Within r2SCANh, a Nb dopant on a Te site (Nb_{Te}) in Ba2CuTeO6 [I4/mmm] (1-in-4 replacement) is found to have a theoretical widest gap near the Fermi level of 0.954 eV, a theoretical gap between filled and empty levels of 0.000 eV, a net spin moment of the cell of 5 μB and a largest spin moment on one atom of 0.888 μB.

Within MACE-MPA-0+D3(BJ) (machine-learned potential), a neutral Sb vacancy (V_{Sb}) (next to 2 Al and 2 Ga) in Ga3AlSb4 [Amm2] (32-atom simulation cell, with respect to the elemental phases) (remark: doubtful) is found to have a formation energy of 2.53 eV.

Within r²SCAN, a neutral Pd vacancy (V_{Pd}) (site 3 of 3) in Ca2Pd4Ge3Si [P-4m2] (calculated in a cell of 30 atoms) is found to have a density of states within about 0.4 eV of the Fermi level of 0.441 states/eV per atom.

A B dopant on a N site (B_{N}) in delta′-niobium(III) nitride [P63/mmc] (1-in-18 replacement) was studied in rev-vdW-DF2, where its density of states within about 0.4 eV of the Fermi level equals 0.270 states/eV per atom.

Within HSEsol, a (110)-oriented film of PtPdCu2 (ca. 8 Å thick, outermost copper exchanged for silver) is found to have a theoretical band gap of 0.00 eV.

The (001) surface of WIrCo2 [Cmcm] (8.3 Å film) was studied in GGA-PBEsol, where its density of states within about 0.2 eV of the Fermi level equals 0.927 states/eV per atom, its spin polarisation near the Fermi level equals -20.45 % and its largest spin moment on one atom equals 0.647 μB.

Within GGA-PBEsol, a neutral Al vacancy (V_{Al}) in Ba4Au3Al [Pmm2] (calculated in a cell of 32 atoms) is found to have a density of states within about 0.4 eV of the Fermi level of 0.792 states/eV per atom.

A neutral Si vacancy (V_{Si}) (site 1 of 3) in Ge3Si3C2 [Pmm2] (calculated in a cell of 32 atoms) was studied in BLYP, where its density of states within about 0.4 eV of the Fermi level equals 0.121 states/eV per atom.

Within rev-vdW-DF2, Bi6Te7S [Cm] (remark: doubtful) is found to have an energy of mixing from Bi3Te4 and Bi3S4 in the R-3m structure of 15.88 meV/atom.

The (110) surface of Heusler ScPd2In [Fm-3m] (6.9 Å film) was studied in r²SCAN, where its work function equals 4.16 eV.

Within r²SCAN, a neutral Pd vacancy (V_{Pd}) (site 2 of 3) in dipalladium trioxide [Cmmm] (Pd-rich environment, 30 atoms per supercell) is found to have a formation energy of 3.67 eV.

a (100)-oriented ErSF surface [P4/nmm] (3.7 Å thick layer) was studied in GGA-PBEsol (remark: not the ground state), where its theoretical band gap equals 0.21 eV.

Within GGA-PBEsol, the (110) surface of LaYAgAl [F-43m] (7.8 Å film) is found to have a theoretical band gap of 0.00 eV.

A neutral Sn-on-Ge antisite (site 1 of 12) in SnGe12Si [R3m] (42-atom cell, from the pure elements) was studied in SG4 (remark: doubtful: it includes the strain energy of another functional's geometry), where its formation energy equals 0.43 eV.

Cd3Zn3SSe5 [P3m1] was studied in HSE, where its theoretical widest gap near the Fermi level equals 1.671 eV and its theoretical gap between filled and empty levels equals 1.671 eV.

a (10-10)-oriented Sr2PtIn6 surface [P-3m1] (22.8 Å thick layer) was studied in HSE, where its theoretical band gap equals 0.00 eV.

A neutral Te vacancy (V_{Te}) (site 2 of 2) in Co2PdNiTe6 [R3] (calculated in a cell of 30 atoms) was studied in GGA-PBEsol, where its density of states within about 0.4 eV of the Fermi level equals 0.726 states/eV per atom.

A Ga dopant on a Pt site (Ga_{Pt}) (next to 3 Pt and 3 Te) in Pt2Te3 [C2/m] (1-in-12 replacement) was studied in optB88-vdW (remark: doubtful: it includes the strain energy of another functional's geometry), where its substitution energy equals 0.49 eV.

HfSiGe5C7 [Cm] was studied in GFN1-xTB (tight binding) (remark: doubtful), where its hole mass (harmonic mean over directions) equals 3.587 m_e.

Within GGA-PBEsol, a neutral Pd vacancy (V_{Pd}) (site 1 of 2) in CaYPd6 [P-6m2] (24-atom simulation cell, with respect to the elemental phases) is found to have a formation energy of 1.20 eV.

Within r²SCAN, a neutral Ag vacancy (V_{Ag}) (site 4 of 6) in Ag15In4Sb [P4/mmm] (40-atom simulation cell, with respect to the elemental phases) is found to have a formation energy of 0.66 eV.

Within HSE06+D3, a sheet of Hf2Zr3S7Se3 [Cm] (1 layer) is found to have a theoretical smallest direct gap of 1.633 eV.

Within HSE, the (010) surface of Cs2CaClI3 [Immm] (6.0 Å film) is found to have an electron affinity of 1.45 eV.

Ag4TiTe4 [I-42m] was studied in HSE, where its theoretical band gap equals 1.61 eV.

Within GGA-PBEsol, a (110)-oriented NiCuAl surface [I4mm] (10.3 Å thick layer) is found to have a density of states within about 0.2 eV of the Fermi level of 0.486 states/eV per atom.

Ba2CdZnO2S2 [P3m1] was studied in GGA-PBEsol (remark: doubtful), where its hole mass (harmonic mean over directions) equals 0.566 m_e.

A Fe dopant on a Ni site (Fe_{Ni}) in Pd2Ni2GeSi [P4mm] (1-in-8 replacement) was studied in TASK, where its density of states within about 0.4 eV of the Fermi level equals 0.293 states/eV per atom.

LiCuGa2Se4 [I-42m] was studied in EV93, where its theoretical widest gap near the Fermi level equals 0.951 eV and its theoretical gap between filled and empty levels equals 0.951 eV.

A Si dopant on a Se site (Si_{Se}) in rock-salt magnesium selenide [Fm-3m] (1-in-27 replacement) was studied in r²SCAN, where its lattice constant a equals 5.479 Å, its mean distance from the doped site to its 6 nearest neighbours equals 2.769 Å and its change in volume per atom equals 0.343 %.

Within GGA-PBEsol, a Mn dopant on a vanadium site (Mn_{V}) in vanadium(III) nitride [I41md] (1-in-18 replacement) is found to have a substitution energy of 2.26 eV.

Sc2S [P63/mmc] was studied in HSE, where its density of states within about 0.2 eV of the Fermi level equals 1.212 states/eV per atom.

Pd4AuCu3 [P4/mmm] was studied in HSE12s, where its density of states within about 0.4 eV of the Fermi level equals 0.346 states/eV per atom.